First-principles data

Q: What does HSE06 give for the (0 1 0) surface of ordered Cd0.5Zn0.5S (Cm) (3.9-Å-thick slab)?
A: The EA is 3.26 eV.

Q: What does HSEsol give for the (11-20) surface of In2Al3P5 (R3m) (8.0 Å film)?
A: The EA is 3.96 eV.

Task: estimate the HSE06 result for the (1 0 0) surface of ZnHg2S3 (Cmc2_1) (6.0-Å-thick slab).
Answer: EA 3.89 eV

Task: estimate the r2SCAN result for the (1 0 0) surface of In3PAs2 (I-4m2) (6.4-Å-thick slab).
Answer: EA 4.44 eV

Task: estimate the HSE06 result for the (10-10) surface of Cd2MgSe3 (P-3m1) (3.4-Å-thick slab).
Answer: EA 4.17 eV

Task: estimate the PBEsol result for the (11-20) surface of ordered In0.2Al0.8P0.6Sb0.4 (R3m) (6.2-Å-thick slab).
Answer: EA 5.01 eV

Task: estimate the LDA result for a neutral P-on-Ag antisite in a sheet of Ag2CdP2S6 (33-atom cell) (remark: doubtful).
Answer: EA 4.41 eV

Q: What does LDA give for the (0 1 0) surface of Cd2MgO3 (Cc) (15.6-Å-thick slab)?
A: The EA is 5.01 eV.

Task: estimate the HSE06 result for a sheet of ZrBrCl.
Answer: EA 3.70 eV

Q: What does LDA give for the (0 0 1) surface of ZnCaO2 (Pnma) (16.0-Å-thick slab)?
A: The EA is 4.77 eV.

Task: estimate the HSE06 result for the (11-20) surface of Li2Nb2Se3S (P3m1) (8.6 Å film).
Answer: EA 4.24 eV

Q: What does HSE06 give for the (0 1 0) surface of CdCa2Sb2 (Pnma) (6.9-Å-thick slab)?
A: The EA is 3.65 eV.